HSE06 run on (100) WCo2Ni surface (I4/mmm, #139), 5.4-Å-thick slab finished: calculated energy gap = 0.00 eV
PET-OMat-S+D3(BJ) (machine-learned potential) run on In3Ga2P2Sb3 (C2), Ni substituting for Ga, 1 in 6 finished: substitution energy E_sub = 1.16 eV
HSEsol run on Be12Pd (I4/mmm, #139), neutral hydrogen in an interstitial position, periodic cell with 52 atoms finished: DOS within ~0.4 eV of E_F = 0.119 states/eV per atom
PET-OMat-S (machine-learned potential) run on PtPS (P2_13, #198) finished: lowest zone-center optical phonon frequency (negative if imaginary) = 83.42 1/cm
MACE-MPA-0 (machine-learned potential) run on Ta2VFe (Fm-3m, #225) finished: isotropic shear modulus μ (Hill approximation) = 68.67 GPa, modulus of elasticity (Hill average) = 186.8 GPa, C11 = 344.5 GPa, C12 = 161.1 GPa, C44 = 56.50 GPa, VRH Poisson's ratio = 0.360
SevenNet-l3i5 (machine-learned potential) run on Au14AgAl (P4/mmm, #123), neutral gold vacancy defect (site 4 of 5), 32-site supercell, all Δμ = 0 relative to the elemental phases finished: energy of formation = 0.32 eV
optB88-vdW run on PdGa3 (Cmcm, #63) finished: DOS within ~0.2 eV of E_F = 0.254 states/eV per atom
HSE06 run on Al2CS (I-42d) finished: calculated largest eigenvalue gap in the neighborhood of the Fermi level = 2.517 eV, calculated HOMO-LUMO energy gap ΔE_HL = 2.517 eV
GW (G0W0 from r2SCAN) run on ordered Mg0.25Hg0.25Zn0.5Te0.25Se0.75 (Cm, #8) finished: calculated energy gap = 1.95 eV
HSE06 run on (11-20) ordered Cs0.2Rb0.8I surface (R-3m, #166), 7.8-Å-thick slab finished: mean NN distance = 3.681 Å, film thickness measured between the outermost atomic centers = 5.416 Å, shortest interatomic distance = 3.621 Å
PBEsol run on (010) Ag2Pd3Sn surface (C2/m, #12), 8.3-Å-thick slab finished: WF = 4.68 eV
OFR2 run on MnPdNi6 (P-6m2) finished: DOS within ~0.4 eV of E_F = 1.179 states/eV per atom, electron spin polarization in an energy window around E_F = -53.88 %, largest local spin magnetic moment μ_spin = 3.550 μB
vdW-DF-C09 run on Ti4CoAl3 (Cm, #8) finished: DOS within ~0.4 eV of E_F = 0.974 states/eV per atom
PBEsol run on (110) Fe2CoPtNi2 surface (P4mm, #99), 3.6-Å-thick slab finished: WF = 4.93 eV
r2SCAN run on MoAl4 (Cm, #8), iron atom occupying an aluminum lattice site (site 2 of 7), substitution level 1/24 finished: DOS within ~0.4 eV of E_F = 0.330 states/eV per atom, electron spin polarization in an energy window around E_F = 10.43 %, total magnetic moment per cell = 3.512 μB, largest local spin magnetic moment μ_spin = 3.060 μB
PBEsol run on CaCO3 (P-1), (001) surface, 18.7 Å film finished: surface formation energy = 0.37 J m-2 [experimental value: CaCO3 (R-3c): surface energy = 0.23 J/m² (single crystal, 298 K)]